DFT results

[transition-state theory with Eckart tunneling on PBE0-D3(BJ)//ωB97X-D3(BJ)] gas-phase proton-transfer reaction Ga(C2H5)3 + HCOOH → Ga(C2H5)2(HCOO) + C2H6 (remark: the same calculation in ωB97M-V missed its lab check on rates; overstated, as the saddle lies below the reactants): log10 k_HPL at 100 °C (k in cm³/molecule/s) = -10.4, log10 k_HPL at 200 °C (k in cm³/molecule/s) = -11.4, log10 k_HPL at 300 °C (k in cm³/molecule/s) = -12.0, log10 k_HPL at 400 °C (k in cm³/molecule/s) = -12.4
[transition-state theory with Eckart tunneling on ωB97M-V//ωB97X-D3(BJ)] gas-phase proton-transfer reaction Al(C2H5)3 + HI → Al(C2H5)2I + C2H6 (remark: this method missed its lab check on rates; overstated, as the saddle lies below the reactants): log10 k_HPL at 100 °C (k in cm³/molecule/s) = -13.8, log10 k_HPL at 200 °C (k in cm³/molecule/s) = -13.7, log10 k_HPL at 300 °C (k in cm³/molecule/s) = -13.6, log10 k_HPL at 400 °C (k in cm³/molecule/s) = -13.6
[transition-state theory with Eckart tunneling on CCSD(T)//ωB97X-D3(BJ)] gas-phase ligand-exchange reaction MoO2Br2 + Si2H6 → MoH(O)2Br + SiH3SiH2Br (remark: not checked against measurements; its basis overbinds saddles with such heavy atoms, so the barrier is probably too low): log10 k_HPL at 100 °C (k in cm³/molecule/s) = -30.0, log10 k_HPL at 200 °C (k in cm³/molecule/s) = -26.7, log10 k_HPL at 300 °C (k in cm³/molecule/s) = -24.5, log10 k_HPL at 400 °C (k in cm³/molecule/s) = -23.0
[transition-state theory with Eckart tunneling on r²SCAN-D4//ωB97X-D3(BJ)] the gas-phase oxidative addition CoCl2 + HCl → CoHCl3 (remark: the same calculation in ωB97M-V missed its lab check on rates; in ωB97M-V at 300 °C it's limited by the product's own Gibbs energy, so only an upper bound; spin-contaminated; a species has a lower, rearranged form; needs a change of spin, so may be far slower; may be far slower at low pressure; a path in another spin may be far faster): log10 of the high-pressure-limit rate constant (cm³ molecule⁻¹ s⁻¹) at 100 °C for the doublet pathway = -27.3, log10 of the high-pressure-limit rate constant (cm³ molecule⁻¹ s⁻¹) at 200 °C for the doublet pathway = -24.0, log10 of the high-pressure-limit rate constant (cm³ molecule⁻¹ s⁻¹) at 300 °C for the doublet pathway = -21.9, log10 of the high-pressure-limit rate constant (cm³ molecule⁻¹ s⁻¹) at 400 °C for the doublet pathway = -20.3
[transition-state theory with Eckart tunneling on r²SCAN-D4//ωB97X-D3(BJ)] gas-phase proton-transfer reaction AlH(CH3)2 + N2H4 → AlH(NH2NH)(CH3) + CH4 (remark: the same calculation in ωB97M-V missed its lab check on rates): log10 k_HPL at 100 °C (k in cm³/molecule/s) = -14.2, log10 k_HPL at 200 °C (k in cm³/molecule/s) = -14.1, log10 k_HPL at 300 °C (k in cm³/molecule/s) = -14.1, log10 k_HPL at 400 °C (k in cm³/molecule/s) = -14.0
[transition-state theory with Eckart tunneling on PBE0-D3(BJ)//ωB97X-D3(BJ)] the gas-phase ligand exchange AlH(CH3)2 + SiCl4 → AlH(CH3)Cl + SiCl3CH3 (remark: not checked against measurements): log10 k_HPL at 100 °C (k in cm³/molecule/s) = -25.5, log10 k_HPL at 200 °C (k in cm³/molecule/s) = -23.3, log10 k_HPL at 300 °C (k in cm³/molecule/s) = -21.9, log10 k_HPL at 400 °C (k in cm³/molecule/s) = -20.8
[transition-state theory with Eckart tunneling on r²SCAN-D4//ωB97X-D3(BJ)] formation of WF5 and CH3F from WF6 and CH3 via gas-phase abstraction (remark: not checked against measurements; strong spin-orbit coupling is left out): log10 k_HPL at 100 °C (k in cm³/molecule/s) = -19.6, log10 k_HPL at 200 °C (k in cm³/molecule/s) = -17.3, log10 k_HPL at 300 °C (k in cm³/molecule/s) = -16.0, log10 k_HPL at 400 °C (k in cm³/molecule/s) = -15.2
[transition-state theory with Eckart tunneling on PBE0-D3(BJ)//ωB97X-D3(BJ)] gas-phase ligand exchange Ru(C2H5)Cp(CO)2 + SiCl4 → RuCpCl(CO)2 + SiCl3CH2CH3 (remark: not checked against measurements; part of the path wasn't followed, so the barrier may be higher): log10 k_HPL at 100 °C (k in cm³/molecule/s) = -35.3, log10 k_HPL at 200 °C (k in cm³/molecule/s) = -31.1, log10 k_HPL at 300 °C (k in cm³/molecule/s) = -28.4, log10 k_HPL at 400 °C (k in cm³/molecule/s) = -26.5
[transition-state theory with Eckart tunneling on r²SCAN-D4//ωB97X-D3(BJ)] the gas-phase oxidative addition Ir(acac)(cod) + HCl → IrH(acac)(cod)Cl, acac: acetylacetonate, cod: 1,5-cyclooctadiene (remark: the same calculation in ωB97M-V missed its lab check on rates; may be far slower at low pressure): log10 k_HPL at 100 °C (k in cm³/molecule/s) = -15.2, log10 k_HPL at 200 °C (k in cm³/molecule/s) = -14.8, log10 k_HPL at 300 °C (k in cm³/molecule/s) = -14.6, log10 k_HPL at 400 °C (k in cm³/molecule/s) = -14.4
[transition-state theory with Eckart tunneling on r²SCAN-D4//ωB97X-D3(BJ)] gas-phase proton-transfer reaction BCl3 + (CH3)2NNH2 → BCl2NHN(CH3)2 + HCl (remark: the same calculation in ωB97M-V missed its lab check on rates): log10 k_HPL at 100 °C (k in cm³/molecule/s) = -14.9, log10 k_HPL at 200 °C (k in cm³/molecule/s) = -14.9, log10 k_HPL at 300 °C (k in cm³/molecule/s) = -14.8, log10 k_HPL at 400 °C (k in cm³/molecule/s) = -14.8
[transition-state theory with Eckart tunneling on PW6B95-D3(BJ)//ωB97X-D3(BJ) (ωB97X-V for some structures)] gas-phase reaction MoOCl4 + Si(OH)2(OSiH3)2 → Mo(OSi(OH)(OSiH3)2)(OH)Cl4, second reactant: a molecular model of a geminal silanol; surface modeled: silica (remark: not checked against measurements): log10 k_HPL at 100 °C (k in cm³/molecule/s) = -28.0, log10 k_HPL at 200 °C (k in cm³/molecule/s) = -25.6, log10 k_HPL at 300 °C (k in cm³/molecule/s) = -24.1, log10 k_HPL at 400 °C (k in cm³/molecule/s) = -22.9
[transition-state theory with Eckart tunneling on PW6B95-D3(BJ)//ωB97X-D3(BJ)] gas-phase addition MoO2(acac)2 + SiH4 → MoH(O)(SiH3O)(acac)2, acac: acetylacetonate (remark: not checked against measurements; may be far slower at low pressure): log10 k_HPL at 100 °C (k in cm³/molecule/s) = -30.6, log10 k_HPL at 200 °C (k in cm³/molecule/s) = -27.0, log10 k_HPL at 300 °C (k in cm³/molecule/s) = -24.7, log10 k_HPL at 400 °C (k in cm³/molecule/s) = -23.1
[transition-state theory with Eckart tunneling on r²SCAN-D4//ωB97X-D3(BJ)] the gas-phase ligand exchange WCl5 + SiH3N(CH3)2 → W(N(CH3)2)Cl4 + SiH3Cl (remark: not checked against measurements; overstated, as the saddle lies below the reactants; strong spin-orbit coupling is left out): log10 k_HPL at 100 °C (k in cm³/molecule/s) = -17.6, log10 k_HPL at 200 °C (k in cm³/molecule/s) = -17.3, log10 k_HPL at 300 °C (k in cm³/molecule/s) = -17.1, log10 k_HPL at 400 °C (k in cm³/molecule/s) = -16.9
[transition-state theory with Eckart tunneling on r²SCAN-D4//ωB97X-D3(BJ)] the gas-phase reaction Si(CH3)3(N(CH3)2) + cyclo[OSiH2OSiH2OSiH2OSiH2] → Si(CH3)3(OSiH2OSiH2OSiH2OSiH2N(CH3)2), second reactant: a molecular model of a siloxane ring of four Si; surface modeled: silica (remark: not checked against measurements): log10 k_HPL at 100 °C (k in cm³/molecule/s) = -32.3, log10 k_HPL at 200 °C (k in cm³/molecule/s) = -29.2, log10 k_HPL at 300 °C (k in cm³/molecule/s) = -27.1, log10 k_HPL at 400 °C (k in cm³/molecule/s) = -25.7
[transition-state theory with Eckart tunneling on ωB97M-V//ωB97X-D3(BJ)] the gas-phase reaction Si(CH3)3(OCH3) + SiH(OSiH3)3 → Si(CH3)3(Si(OSiH3)3) + CH3OH, second reactant: a molecular model of a hydride; surface modeled: silica (remark: not checked against measurements): log10 k_HPL at 100 °C (k in cm³/molecule/s) = -53.8, log10 k_HPL at 200 °C (k in cm³/molecule/s) = -45.7, log10 k_HPL at 300 °C (k in cm³/molecule/s) = -40.4, log10 k_HPL at 400 °C (k in cm³/molecule/s) = -36.7
[transition-state theory with Eckart tunneling on PBE0-D3(BJ)//ωB97X-D3(BJ)] gas-phase protolysis Rh(acac)3 + CH3OH → Rh(CH3O)(acac)2 + Hacac, Hacac: acetylacetone (enol), acac: acetylacetonate (remark: the same calculation in ωB97M-V missed its lab check on rates; in ωB97M-V at 300 °C it's limited by the products' separation, so only an upper bound; a second search found a slower path, over a saddle): log10 k_HPL at 100 °C (k in cm³/molecule/s) = -27.2, log10 k_HPL at 200 °C (k in cm³/molecule/s) = -22.9, log10 k_HPL at 300 °C (k in cm³/molecule/s) = -20.6, log10 k_HPL at 400 °C (k in cm³/molecule/s) = -19.4
[transition-state theory with Eckart tunneling on PW6B95-D3(BJ)//ωB97X-D3(BJ)] RhCl(PF3)2 + CH3OH → RhH(CH3O)Cl(PF3)2 (gas phase, oxidative addition) (remark: the same calculation in ωB97M-V missed its lab check on rates; may be far slower at low pressure): log10 k_HPL at 100 °C (k in cm³/molecule/s) = -25.3, log10 k_HPL at 200 °C (k in cm³/molecule/s) = -23.0, log10 k_HPL at 300 °C (k in cm³/molecule/s) = -21.5, log10 k_HPL at 400 °C (k in cm³/molecule/s) = -20.4
[transition-state theory with Eckart tunneling on PW6B95-D3(BJ)//ωB97X-D3(BJ)] gas-phase ligand exchange Ru(Me-amd)2(CO)2 + BH3 → RuH(Me-amd)(CO)2 + BH2N(C(CH3)(NCH3))(CH3), Me-amd: N,N'-dimethylacetamidinate (remark: not checked against measurements; in ωB97M-V at 300 °C it's limited by collisions, so only an upper bound; overstated, as the saddle lies below the reactants; the pair may be trapped as a complex): log10 k_HPL at 100 °C (k in cm³/molecule/s) = -9.2, log10 k_HPL at 200 °C (k in cm³/molecule/s) = -9.2, log10 k_HPL at 300 °C (k in cm³/molecule/s) = -9.4, log10 k_HPL at 400 °C (k in cm³/molecule/s) = -10.0
[transition-state theory with Eckart tunneling on CCSD(T)//ωB97X-D3(BJ)] formation of Al(CH3)2 and H2O from AlH(CH3)2 and OH via gas-phase abstraction (remark: this method's rates of abstraction were about tenfold off measurements; in ωB97M-V at 300 °C it's limited by collisions, so only an upper bound; overstated, as the saddle lies below the reactants): log10 k_HPL at 100 °C (k in cm³/molecule/s) = -9.2, log10 k_HPL at 200 °C (k in cm³/molecule/s) = -9.2, log10 k_HPL at 300 °C (k in cm³/molecule/s) = -9.1, log10 k_HPL at 400 °C (k in cm³/molecule/s) = -9.1
[transition-state theory with Eckart tunneling on r²SCAN-D4//ωB97X-D3(BJ)] gas-phase ligand-exchange reaction SiH2Cl2 + SiH2I2 → SiHCl2I + SiH3I (remark: not checked against measurements): log10 k_HPL at 100 °C (k in cm³/molecule/s) = -37.3, log10 k_HPL at 200 °C (k in cm³/molecule/s) = -32.5, log10 k_HPL at 300 °C (k in cm³/molecule/s) = -29.3, log10 k_HPL at 400 °C (k in cm³/molecule/s) = -27.1
[transition-state theory with Eckart tunneling on CCSD(T)//ωB97X-D3(BJ) (ωB97X-V for some structures)] gas-phase ligand substitution of RuCl4 with SiH3N(CH3)2, giving Ru(N(CH3)2)Cl3 and releasing SiH3Cl (remark: not checked against measurements; a ground state's spin is unsure; overstated, as the saddle lies below the reactants; its basis overbinds saddles with such heavy atoms, so the barrier is probably too low): log10 k_HPL at 100 °C (k in cm³/molecule/s) = -10.4, log10 k_HPL at 200 °C (k in cm³/molecule/s) = -11.5, log10 k_HPL at 300 °C (k in cm³/molecule/s) = -12.2, log10 k_HPL at 400 °C (k in cm³/molecule/s) = -12.6
[transition-state theory with Eckart tunneling on PBE0-D3(BJ)//ωB97X-D3(BJ)] the gas-phase reaction CH3CH2OH + cyclo[OSiH2OSiH2] → CH3CH2OSiH2OSiH2OH, second reactant: a molecular model of a siloxane ring of two Si; surface modeled: silica (remark: not checked against measurements): log10 k_HPL at 100 °C (k in cm³/molecule/s) = -17.2, log10 k_HPL at 200 °C (k in cm³/molecule/s) = -16.7, log10 k_HPL at 300 °C (k in cm³/molecule/s) = -16.3, log10 k_HPL at 400 °C (k in cm³/molecule/s) = -16.0
[transition-state theory with Eckart tunneling on CCSD(T)//ωB97X-D3(BJ)] gas-phase ligand-exchange reaction CuCl + SiH(CH3)3 → CuH + SiCl(CH3)3 (remark: not checked against measurements; overstated, as the saddle lies below the reactants; the pair may be trapped as a complex; its basis overbinds saddles with such heavy atoms, so the barrier is probably too low): log10 k_HPL at 100 °C (k in cm³/molecule/s) = -11.5, log10 k_HPL at 200 °C (k in cm³/molecule/s) = -11.8, log10 k_HPL at 300 °C (k in cm³/molecule/s) = -12.1, log10 k_HPL at 400 °C (k in cm³/molecule/s) = -12.2
[transition-state theory with Eckart tunneling on r²SCAN-D4//ωB97X-D3(BJ)] gas-phase protolysis NiCp2 + CH3OH → Ni(CH3O)Cp + CpH (remark: the same calculation in ωB97M-V missed its lab check on rates): log10 k_HPL at 100 °C (k in cm³/molecule/s) = -24.9, log10 k_HPL at 200 °C (k in cm³/molecule/s) = -22.5, log10 k_HPL at 300 °C (k in cm³/molecule/s) = -20.9, log10 k_HPL at 400 °C (k in cm³/molecule/s) = -19.8
[transition-state theory with Eckart tunneling on ωB97M-V//ωB97X-D3(BJ)] the gas-phase protolysis TaF5 + HCOOH → Ta(HCOO)F4 + HF (remark: this method missed its lab check on rates; overstated, as the saddle lies below the reactants): log10 k_HPL at 100 °C (k in cm³/molecule/s) = -13.5, log10 k_HPL at 200 °C (k in cm³/molecule/s) = -13.8, log10 k_HPL at 300 °C (k in cm³/molecule/s) = -13.9, log10 k_HPL at 400 °C (k in cm³/molecule/s) = -13.9
[transition-state theory with Eckart tunneling on PW6B95-D3(BJ)//ωB97X-D3(BJ)] gas-phase ligand-exchange reaction CuI + SiH2Cl2 → CuCl + SiH2ClI (remark: not checked against measurements): log10 k_HPL at 100 °C (k in cm³/molecule/s) = -17.7, log10 k_HPL at 200 °C (k in cm³/molecule/s) = -16.0, log10 k_HPL at 300 °C (k in cm³/molecule/s) = -15.3, log10 k_HPL at 400 °C (k in cm³/molecule/s) = -15.0
[transition-state theory with Eckart tunneling on PW6B95-D3(BJ)//ωB97X-D3(BJ) (ωB97X-V for some structures)] gas-phase reaction MoOF4 + cyclo[OSiH2OSiH2OSiH2] → MoO(OSiH2OSiH2OSiH2F)F3, second reactant: a molecular model of a siloxane ring of three Si; surface modeled: silica (remark: not checked against measurements): log10 k_HPL at 100 °C (k in cm³/molecule/s) = -17.7, log10 k_HPL at 200 °C (k in cm³/molecule/s) = -17.0, log10 k_HPL at 300 °C (k in cm³/molecule/s) = -16.6, log10 k_HPL at 400 °C (k in cm³/molecule/s) = -16.2
[transition-state theory with Eckart tunneling on ωB97M-V//ωB97X-D3(BJ)] gas-phase reaction MoOF4 + Si(OCH3)(OSiH3)3 → MoO(CH3O)F3 + SiF(OSiH3)3, second reactant: a molecular model of a methoxy group; surface modeled: silica (remark: not checked against measurements; overstated, as the saddle lies below the reactants): log10 k_HPL at 100 °C (k in cm³/molecule/s) = -17.6, log10 k_HPL at 200 °C (k in cm³/molecule/s) = -17.5, log10 k_HPL at 300 °C (k in cm³/molecule/s) = -17.4, log10 k_HPL at 400 °C (k in cm³/molecule/s) = -17.2
[transition-state theory with Eckart tunneling on PW6B95-D3(BJ)//ωB97X-D3(BJ)] gas-phase reaction SiCl(CH3)3 + Si(OSiH3)3 → Si(CH3)3 + SiCl(OSiH3)3, second reactant: a molecular model of an E′ centre, which is a threefold Si with an unpaired electron; surface modeled: silica (remark: not checked against measurements): log10 k_HPL at 100 °C (k in cm³/molecule/s) = -23.8, log10 k_HPL at 200 °C (k in cm³/molecule/s) = -22.2, log10 k_HPL at 300 °C (k in cm³/molecule/s) = -21.1, log10 k_HPL at 400 °C (k in cm³/molecule/s) = -20.3
[transition-state theory with Eckart tunneling on PBE0-D3(BJ)//ωB97X-D3(BJ)] the gas-phase abstraction SiH(N(CH3)2)3 + OH → Si(N(CH3)2)3 + H2O (remark: overstated, as the saddle lies below the reactants): log10 k_HPL at 100 °C (k in cm³/molecule/s) = -10.0, log10 k_HPL at 200 °C (k in cm³/molecule/s) = -10.6, log10 k_HPL at 300 °C (k in cm³/molecule/s) = -10.9, log10 k_HPL at 400 °C (k in cm³/molecule/s) = -11.1
[transition-state theory with Eckart tunneling on PW6B95-D3(BJ)//ωB97X-D3(BJ)] gas-phase reaction Hf(N(CH3)2)4 + cyclo[CH2SiH2CH2SiH2] → Hf(CH2SiH2CH2SiH2N(CH3)2)(N(CH3)2)3, second reactant: a molecular model of a carbosilane ring of two Si; surface modeled: a low-k organosilicate (remark: not checked against measurements; another of the model's groups binds in the highest saddle, which may lie too low): log10 k_HPL at 100 °C (k in cm³/molecule/s) = -20.0, log10 k_HPL at 200 °C (k in cm³/molecule/s) = -19.4, log10 k_HPL at 300 °C (k in cm³/molecule/s) = -18.9, log10 k_HPL at 400 °C (k in cm³/molecule/s) = -18.5
[transition-state theory with Eckart tunneling on PBE0-D3(BJ)//ωB97X-D3(BJ)] formation of SiH2(CH2)(CH3) and H2O from SiH2(CH3)2 and OH via gas-phase abstraction: log10 k_HPL at 100 °C (k in cm³/molecule/s) = -10.9, log10 k_HPL at 200 °C (k in cm³/molecule/s) = -11.1, log10 k_HPL at 300 °C (k in cm³/molecule/s) = -11.3, log10 k_HPL at 400 °C (k in cm³/molecule/s) = -11.3